DFT results

| Formula | Symmetry | Case | Method | Result |
|---|---|---|---|---|
| Zr5RuAl4 | P4/mmm | - | PET-MAD-S 1.6 (machine-learned potential) | atomic volume 18.9 A^3/atom |
| rhombohedral SrAu$_2$Ga | R$\bar{3}$m, rhombohedral | - | PET-OMAD-S (machine-learned potential) | lowest zone-center optical phonon frequency (negative if imaginary) 73.98 cm⁻¹ |
| trigonal InGa$_2$AsSb$_2$ | P3m1, trigonal | biaxially strained by -3.6% in the (0001) plane | DFT-r2SCAN | calculated band gap 0.00 eV |
| cubic BeTe | F$\bar{4}$3m, cubic | (110) plane strained biaxially by +2.4%, remaining dimensions unchanged | DFT-r2SCAN | strain energy E$_s$ 11.61 meV atom⁻¹; avg. in-plane stress (+ = tension) 3.268 GPa |
| tetragonal ZrTiSb | P4/nmm, tetragonal | - | PET-MAD-S 1.6 (machine-learned potential) | Hill-averaged shear modulus G$_H$ 25.72 GPa; E$_{VRH}$ 71.29 GPa; C11 113.4 GPa; C12 103.2 GPa; C13 83.35 GPa; C33 181.5 GPa |
| ScB3N4 | P-43m | - | DFT (LDA) | formation energy -0.97 eV per atom |
| rhombohedral ZnIn2S4 | R3m | +0.5% biaxial strain in the (0001) plane | PET-OMAD-S+D3(BJ) (machine-learned potential) | strain energy E$_s$ 0.381 meV atom⁻¹; avg. in-plane stress (+ = tension) 0.559 GPa |
| rhombohedral Ga$_2$GeS | R$\bar{3}$m, rhombohedral | - | PET-OMat-S (machine-learned potential) | Hill-averaged shear modulus G$_H$ 20.95 GPa; E$_{VRH}$ 55.82 GPa; C11 87.11 GPa; C12 45.58 GPa; C13 38.59 GPa; C33 80.25 GPa |